Computed values

Q: What does SOGGA give for Mg4La6GaSn in Cmmm (2 + 2 superlattice)?
A: The density of states within about 0.4 eV of the Fermi level is 0.879 states/eV per atom.

Q: What does DFT (PBEsol) give for Au5Sn in R32?
A: The density of states within about 0.4 eV of the Fermi level is 0.281 states/eV per atom.

Q: What does DFT (r2SCAN) give for CoZnGe in Amm2?
A: The density of states within about 0.4 eV of the Fermi level is 0.543 states/eV per atom.

Q: What does rSCAN give for AgAl in P-3m1, no. 164 (periodic 2/2 multilayer)?
A: The density of states within about 0.4 eV of the Fermi level is 0.268 states/eV per atom.

Q: What does EV93 give for Br3Cl3HfTi in P31m, no. 157 (periodic 1/1 multilayer)?
A: The density of states within about 0.4 eV of the Fermi level is 0.455 states/eV per atom.

Task: estimate the hybrid DFT (HSE06) result for Cu6LiPd in P4/mmm, no. 123 (periodic 1/1 multilayer).
Answer: density of states within about 0.4 eV of the Fermi level 0.203 states/eV per atom

Task: estimate the DFT (PBEsol) result for FeScW in Imma, no. 74.
Answer: density of states within about 0.4 eV of the Fermi level 0.871 states/eV per atom, spin polarisation near the Fermi level -8.05 % and largest spin moment on one atom 0.590 μB

Q: What does LAK give for Al2Ru3Ti in Cmmm, no. 65?
A: The density of states within about 0.4 eV of the Fermi level is 0.629 states/eV per atom.

Q: What does DFT-LDA give for TaNbCrMoC2 in P3m1 (1 + 1 superlattice)?
A: The density of states within about 0.4 eV of the Fermi level is 0.471 states/eV per atom.

Q: What does TM give for PbS3Ti in Pm-3m, no. 221?
A: The density of states within about 0.4 eV of the Fermi level is 0.275 states/eV per atom.

Q: What does optB88-vdW give for Cu2LuScSi2 in P-3m1, no. 164 (periodic 1/1 multilayer)?
A: The density of states within about 0.4 eV of the Fermi level is 0.430 states/eV per atom.

Task: estimate the DFT (PBEsol) result for SiTa2 in I4/mcm, no. 140.
Answer: density of states within about 0.4 eV of the Fermi level 0.594 states/eV per atom

Q: What does OFR2 give for Sn4S4Se3Te in P3m1?
A: The density of states within about 0.4 eV of the Fermi level is 0.170 states/eV per atom.

Task: estimate the hybrid DFT (HSE06) result for AsBiLu4Sb2 in R-3m, no. 166 (periodic 1/1 multilayer).
Answer: density of states within about 0.4 eV of the Fermi level 0.118 states/eV per atom

Q: What does DFT (r2SCAN) give for La2ZrTiSiGe in P222 (2 + 2 superlattice)?
A: The density of states within about 0.4 eV of the Fermi level is 1.120 states/eV per atom.

Q: What does DFT (r2SCAN) give for Sc2AsS in R-3m?
A: The density of states within about 0.4 eV of the Fermi level is 0.382 states/eV per atom.

Q: What does MS-PBEl give for Ge2Nb2NiPt in Pmc21, no. 26 (periodic 1/1 multilayer)?
A: The density of states within about 0.4 eV of the Fermi level is 0.592 states/eV per atom.

Q: What does mTASK give for AsBiInP in R3m, no. 160 (periodic 1/1 multilayer)?
A: The density of states within about 0.4 eV of the Fermi level is 0.279 states/eV per atom.

Q: What does vdW-DF-C09 give for HfIr2Ti2Zr in Imm2, no. 44 (periodic 1/1 multilayer)?
A: The density of states within about 0.4 eV of the Fermi level is 0.772 states/eV per atom.

Q: What does TASK give for CdMg4Ti2Zn in P4/mmm, no. 123 (periodic 1/1 multilayer) (remark: not the ground state; doubtful: the cells may be in different spin or electronic states, so their differences needn't come from the stated change)?
A: The density of states within about 0.4 eV of the Fermi level is 0.409 states/eV per atom.

Task: estimate the DFT (r2SCAN) result for Cr2P in Fm-3m, no. 225.
Answer: density of states within about 0.4 eV of the Fermi level 0.662 states/eV per atom, spin polarisation near the Fermi level -41.22 % and largest spin moment on one atom 2.956 μB

Task: estimate the HSE12 result for Al2Ru in Pnma, no. 62.
Answer: density of states within about 0.4 eV of the Fermi level 0.284 states/eV per atom

Q: What does DFT (r2SCAN) give for CuMoNbTi in Pmmm, no. 47 (periodic 1/1 multilayer)?
A: The density of states within about 0.4 eV of the Fermi level is 0.837 states/eV per atom.

Task: estimate the DFT (r2SCAN) result for Cu3Ir2Ru3 in P-6m2, no. 187 (periodic 1/1 multilayer).
Answer: density of states within about 0.4 eV of the Fermi level 1.173 states/eV per atom

Task: estimate the DFT-LDA result for GaIrLiNi in F-43m, no. 216.
Answer: density of states within about 0.4 eV of the Fermi level 0.394 states/eV per atom

Task: estimate the DFT (r2SCAN) result for GeSSc2 in R-3m, no. 166.
Answer: density of states within about 0.4 eV of the Fermi level 0.306 states/eV per atom

Task: estimate the SCAN result for Ni3Sn in P63/mmc.
Answer: density of states within about 0.4 eV of the Fermi level 0.811 states/eV per atom

Task: estimate the vdW-DF2 result for HfNb2Sc in Cmm2, no. 35.
Answer: density of states within about 0.4 eV of the Fermi level 1.655 states/eV per atom

Task: estimate the DFT (PBEsol) result for HfZrNb4N2 in P21/m (2 + 2 superlattice).
Answer: density of states within about 0.4 eV of the Fermi level 0.782 states/eV per atom

Q: What does DFT (PBEsol) give for Na2TiAlTe4 in P-3m1 (2 + 2 superlattice)?
A: The density of states within about 0.4 eV of the Fermi level is 0.373 states/eV per atom, the spin polarisation near the Fermi level is 49.85 % and the largest spin moment on one atom is 0.653 μB.

Q: What does DFT (r2SCAN) give for NiRhW in C2/m, no. 12 (periodic 2/2 multilayer)?
A: The density of states within about 0.4 eV of the Fermi level is 0.670 states/eV per atom.

Task: estimate the r2SCAN-L result for InSn in P4/mmm, no. 123 (periodic 1/1 multilayer).
Answer: density of states within about 0.4 eV of the Fermi level 0.518 states/eV per atom